With RPBE ΔSCF on r2SCAN+rVV10 geometries, we obtain for a surface N atom (bonded to 5 Ti, and to Si of the adsorbate; level with the adsorbate-free surface's top heavy atom) beside intact adsorbed SiH3(NiPr2) on bare TiN (100) substrate (coverage 0.86 per nm²) (remark: its lab check passed, but had no case like this) a core-level N 1s binding energy (from the Fermi level, calibrated to one measured line) of 397.41 eV and a core-level N 1s binding-energy shift (relative to the substrate's own line) of 0.19 eV. With HSE06 ΔSCF on r2SCAN+rVV10 geometries, we obtain for an N atom (in C9H24HfN3; bonded to 2 C and Hf; one of 3 alike) of the adsorbed product of the step Ge-H* + Hf(NEtMe)4 → Ge-Hf(NEtMe)3* + HNEtMe on Ge(100)-(2×1) with two H atoms per dimer, one at each end (coverage 0.78 per nm²) (remark: its lab check passed, but had no case like this; the product may have lower forms) a core-level N 1s binding energy (from the vacuum level of the adsorbate-free surface, calibrated to one measured line) of 402.63 eV. Calculations on a surface N atom (bonded to H and 3 Ga; level with the adsorbate-free surface's top heavy atom) beside reacted HBr (split into Br (on Ga) and H (on N)) on bare GaN (10$\bar{1}$0) substrate (coverage 1.01 per nm²) with r2SCAN ΔSCF on r2SCAN+rVV10 geometries (remark: its lab check passed, but had no case like this; other products may be lower) yield a core-level N 1s binding energy (from the vacuum level of the adsorbate-free surface, calibrated to one measured line) of 402.65 eV, a core-level N 1s binding-energy shift (relative to the substrate's own line) of 0.87 eV, an initial-state part of the N 1s shift (relative to the substrate's own line) of 0.15 eV and a final-state (screening) part of the N 1s shift (relative to the substrate's own line) of 0.72 eV. With r2SCAN ΔSCF on r2SCAN+rVV10 geometries, we obtain for an N atom (bonded to 2 C and Zr; accepting an H bond from O; one of 4 alike) of intact adsorbed Zr(NMe2)4 on dimerized Si(100) (2×1) fully covered by OH/H pairs, one per dimer, with the OH groups in line along one side of the row (coverage 0.85 per nm²) (remark: its lab check passed, but had no case like this; at best metastable, as a reacted form is lower) a core-level N 1s binding energy (from the vacuum level of the adsorbate-free surface, calibrated to one measured line) of 402.02 eV.